Calculated properties

Compound & Symmetry & Case & Theory & Remark & Result \\
\hline
reaction Co(EtCp)2(g) + Al(CH3)3(g) → CoAl(s) + 19/9 cyclo[C(CHCH3)CHCHCHCH](g) + 11/18 H2(g) + 20/9 CH4(g) & - & - & ωB97M-V with measured sublimation enthalpies and rev-vdW-DF2's formation energy of the solid & this method missed its lab check & reaction enthalpy at 298 K -0.39 eV \\
wurtzite aluminium nitride & P6$_3$mc & defect pair of N-site O and Al-site Y (O$_{N}$–Y$_{Al}$), charge 0, spin 1/2, about C1 symmetry, nucleus: N with 4 Al at 1.86 to 1.91 Å, 1.91 Å from the atom with the most spin & r²SCAN on HSE06 geometries & this charge is never the stable one; in a test radical the isotropic part was over 25% off the all-electron value & isotropic ¹⁴N hyperfine coupling a 45.4 MHz; axial ¹⁴N hyperfine coupling b (A∥ = a + 2b) 2.64 MHz \\
Cu (copper) & Fm$\bar{3}$m & freestanding 1.07 nm (100) film, thickness: 6 atomic layers, adsorbate: N (ordered, top side only), coverage: 7.8 atoms/nm² & PBEsol on rescaled r²SCAN geometries & - & density of states at the Fermi level (per atom of the conductor) 0.269 states/(eV atom) \\
α-quartz silicon dioxide & P3$_2$21 & defect pair of O-site C and the Cu interstitial (C$_{O}$–Cu$_{i}$), most stable configuration of each charge state & HSE06 hybrid DFT & not checked against measurements & change in formation energy at a hydrostatic volume change of -1.5% (charge -1, Fermi level at the valence band top) 80 meV; change in formation energy at a hydrostatic volume change of +1.5% (charge -1, Fermi level at the valence band top) -78 meV; change in formation energy at -2% biaxial strain in the (001) plane (charge -1, Fermi level at the valence band top) 179 meV; change in formation energy at -1% strain under uniaxial stress along [100] in the most favourable orientation (charge -1, Fermi level at the valence band top) 33 meV; change in formation energy at +1% strain under uniaxial stress along [100] in the most favourable orientation (charge -1, Fermi level at the valence band top) -57 meV \\